compound  space group  system  functional  remark  result
OH⁻ attack on a GeHF$_2$-SiH$_3$ cluster representing SiGe with Ge–Si bond rupture in aqueous medium  -  associative pathway, 3 additional explicit waters, etchant concentration 1 mol/L  ωB97M-V/C-PCM//B3LYP-D4  this method missed its lab check; no saddle was found, so a constrained structure stands in for it  Gibbs energy of the second transition state relative to the separated reactants (Ge-Si breaks, 25 °C) 74.5 kJ/mol
bare, unpassivated (100) MgO  -  Zr atom (bonded to 4 N, and to O of the surface) of intact adsorbed Zr(NEtMe)4, surface coverage 0.71 nm⁻²  r2SCAN on r2SCAN+rVV10 geometries  -  Bader charge of Zr (ground state) 2.39 e; Bader charge of Zr (with the core hole, counting its charge) 2.29 e; adsorbate's gain of Bader electrons with the core hole (which overstates the charge transfer) 0.21
dissociative ionization of gaseous MoOCl(OH) into MoO(OH) + Cl⁺ + 2 e⁻ by electron impact  -  -  PBE0-D3(BJ)//ωB97X-D3(BJ)  not checked against measurements  thermochemical threshold energy at 0 K 17.27 eV
Au/Cl/Si(100)-(2×1) (single Au adatom, one Cl per dimer atom)  -  -  transition-state theory on rev-vdW-DF2 with r2SCAN+rVV10's prefactor  the same calculation in r2SCAN+rVV10 missed its lab check on barriers; it lies within the top layers, so is no ordinary adatom  rate per path of hopping in the second easiest direction (25 °C) 0.0012 s⁻¹; rate per path of hopping in the second easiest direction (100 °C) 0.95 s⁻¹; rate per path of hopping in the second easiest direction (250 °C) 2000 s⁻¹; rate per path of hopping in the second easiest direction (400 °C) 140000 s⁻¹
Cu  Fm-3m  adsorbed atomic S on the (111) surface, unreconstructed, with the A step (close-packed, with a square microfacet), on the vicinal (557) surface with terraces 12.4 Å wide, one S per 7.6 Å of step, with S at the step, bonded to 2 Cu of the step's edge, 2 Cu of the step's foot and 1 Cu of the terrace  DFT-PBEsol  not checked against measurements  energy relative to its best terrace site -0.50 eV
ZnGaInO$_4$  P2/m  V$_{Zn}$, Ga and Zn ordered in rows, charge +1, spin 1/2, about C1 symmetry, nucleus: Zn with 5 O at 1.95 to 2.21 Å, 2.87 Å from the atom with the most spin  DD-PBE0 on HSE06 geometries  the state is in doubt  quadrupole coupling eQVzz/h of ⁶⁷Zn 30.3 MHz; net spin on the atom (in its Voronoi cell) 0.012 electrons
(112)/[1$\bar{1}$0] symmetric tilt GB of rutile SnO$_2$  -  -  DFT (r2SCAN)  -  radius of the largest interstitial hole, to the nearest nucleus 2.14 Å
SnNi$_3$  Pmmn  (101) top surface, current along [010], single crystal, fully diffuse surfaces, setting with a < b  r2SCAN + a Boltzmann size-effect model  not checked against measurements; its bulk resistivity comes from a calculation that missed its lab check  square-wire resistivity at 295 K (5 nm wide) 40.8 μΩ cm; square-wire resistivity at 295 K (10 nm wide) 25.0 μΩ cm; square-wire resistivity at 295 K (20 nm wide) 17.0 μΩ cm